Ag7Te [Fm-3m, no. 225] by DFT-r2SCAN → DOS(E_F) 0.25 per eV per atom
Sr2AgIn5 [Cmcm, no. 63] by DFT-r2SCAN → EFG V_zz (Ag) 10.7 ×10²¹ V/m², (V_xx − V_yy)/V_zz at the Ag site 0.10
NiPd2Au [R-3m, no. 166] by DFT-r2SCAN → DOS at E_F with SOC 0.54 per eV per atom
Ba2ZnIn2 [C2/m, no. 12] by DFT-r2SCAN → bare Drude plasma energy 2.25 eV, minimum unscreened ħω_p over polarizations 1.98 eV, lowest volume plasmon energy E_p 9.91 eV, solar absorptance at zero transmittance 48 %, T_vis of a 10 nm film 27 %, width of the photon-energy range with hyperbolic dispersion 0.00 eV
CrTiF6 [P-1] by r²SCAN+U → elastic stiffness constant C44 60.4 GPa, elastic stiffness constant C55 61.1 GPa, elastic stiffness constant C66 42.8 GPa, elastic stiffness constant C14 24.9 GPa, elastic stiffness constant C15 6.3 GPa, elastic stiffness constant C16 -1.6 GPa
Na2TaNbTe4 [P-6m2, no. 187] by r²SCAN+rVV10 → electron effective mass 0.54 mₑ
melilite-type Dy2Be2GeO7 by DFT-r2SCAN → electron effective mass 0.50 mₑ
AlTiV2O6 [R3, no. 146] by DFT-HSE06 → size of the largest magnetic moment inside any vanadium atomic sphere 2.01 Bohr magnetons, size of the largest magnetic moment inside any titanium atomic sphere 0.13 Bohr magnetons
AgNiIrF6 [P-31c], 193Ir Mössbauer spectrum by DFT-r2SCAN → Ir IS vs. Ir metal -3.09 mm/s
Ra4AcMn3O12 [R-3m, no. 166] by r²SCAN+U → plasma frequency ω_p 0.74 eV, rms Fermi velocity ⟨v_F²⟩^(1/2) 0.85 ×10⁵ m/s, ρλ 85.2 ×10⁻¹⁶ Ω m², lowest free-carrier plasma energy 0.53 eV, largest intraband plasma frequency 0.82 eV, ρ_0λ along the best axis 70.0 ×10⁻¹⁶ Ω m²
PdCu3Al4 [P4/mmm, no. 123] by DFT-r2SCAN → bulk modulus 144 GPa
C16H15AgN4O3S [P-1, no. 2] by r²SCAN+rVV10 → ΔH_f -0.12 eV/atom
Hf6PtSe2 [P-62m, no. 189] by DFT-r2SCAN → ΔH_f -0.75 eV/atom
Zr5NbRh4 [P4/mmm] by DFT-r2SCAN → worst-axis ρ_0λ 31.6 ×10⁻¹⁶ Ω m²
Rb2HgCdF6 [Fm-3m, no. 225] by DFT-r2SCAN → occupation n_4p per Rb atom 6.0, mean energy of the filled rubidium 4p states measured from the valence band edge -8.76 eV, occupation n_5d per Hg atom 9.9, mean energy of the filled mercury 5d states measured from the valence band edge -4.10 eV, occupation n_4d per Cd atom 9.9, mean energy of the filled cadmium 4d states measured from the valence band edge -5.70 eV
Nb3B2 [P4/mbm, no. 127] by DFT-r2SCAN → shortest B–B bond length 1.85 angstrom, minimum niobium–boron bond distance d_min 2.45 angstrom
CsNaWBr6 [P-31c, no. 163] by r²SCAN+U+rVV10 → Na NQCC (absolute value) 0.621 MHz, highest Na NQR frequency 0.310 MHz, EFG V_zz (W) 29.5 ×10²¹ V/m², (V_xx − V_yy)/V_zz at the W site 0.00, EFG V_zz (Br) 28.9 ×10²¹ V/m², (V_xx − V_yy)/V_zz at the Br site 0.26
Ti6Mn5Co [Immm] by DFT-r2SCAN → elastic stiffness constant C44 60.8 GPa, elastic stiffness constant C55 87.9 GPa, elastic stiffness constant C66 59.1 GPa
B3AsO6 [C2] by GW (G0W0@r²SCAN) → theoretical smallest direct gap 7.87 eV, VBM quasiparticle weight Z 0.81, quasiparticle weight at the conduction band minimum 0.84, theoretical energy gap including spin-orbit interaction 7.55 eV, theoretical minimum direct band gap with spin-orbit coupling 7.86 eV
Zr5Ir2Bi2 [Cmce, no. 64] by DFT-r2SCAN → 400–700 nm absorption cross section per volume of a sphere in water in the small-particle limit 11 μm²/μm³, 700–1350 nm absorption cross section per volume of a sphere in water in the small-particle limit 5.0 μm²/μm³
Zr2Cu5Zn12 [R-3m, no. 166] by DFT-r2SCAN → λ_dip (reflectance) 400 nm, minimum reflectance of the dip 40 %
Fr2KGdI6 [Fm-3m] by r²SCAN+rVV10 → effective DOS N_v (T = 300 K) 3.5e+20 per cm³, energy separation to the next valence band of the same spin 0.00 eV, E_VBM − E_VBM(opposite spin) 0.01 eV
PbBiO(PO4) [P-1, no. 2] by r²SCAN+SOC → valence-band spin splitting 0.00 meV, linear-in-k valence-band spin-splitting parameter 0.00 eV Å, SOC-induced conduction-band spin splitting 0.00 meV, linear spin-splitting coefficient of the conduction band 0.00 eV Å
LiUCl5 [C2/c, no. 15] by r²SCAN+U → total magnetic moment per atom 0.29 μB/atom
Sr2Pb2CuFeO6 [Pnc2] by r²SCAN+U → hole eff. mass (c direction) 0.41 mₑ, b-axis hole mass m_h,b 0.55 mₑ
Sc3Mg4Pd4 [Immm] by DFT-r2SCAN → EFG V_zz (Mg) -1.25 ×10²¹ V/m², (V_xx − V_yy)/V_zz at the Mg site 0.70, Mg NQCC (absolute value) 5.99 MHz, highest Mg NQR frequency 1.67 MHz
Sc4NiPt2Ag [R-3m, no. 166] by DFT-r2SCAN → ε_2^inter(3 eV) 6.5, ε_2^inter(5 eV) 10
BaSrMo2O8 [I-4m2, no. 119] by DFT-r2SCAN → average Bader volume per Ba atom 23.4 Å3, average Bader volume per Sr atom 17.7 Å3, average Bader volume per Mo atom 11.3 Å3, average Bader volume per O atom 19.0 Å3
Gd2Ni2Cu [Immm, no. 71] by DFT-r2SCAN → minimum nickel–copper bond distance d_min 2.49 angstrom, minimum gadolinium–nickel bond distance d_min 2.81 angstrom
MnRuPdGa [F-43m, no. 216] by DFT-r2SCAN → bare Drude plasma energy 3.37 eV, lowest volume plasmon energy E_p 14.03 eV, solar absorptance at zero transmittance 46 %, T_vis of a 10 nm film 21 %, average interband contribution to Im(ε) in the 800–2500 nm range 34
NbRhPdPt [I-4m2, no. 119] by DFT-r2SCAN → ΔH_f -0.58 eV/atom
CaAsP [C2, no. 5] by DFT-r2SCAN → electron effective mass 0.55 mₑ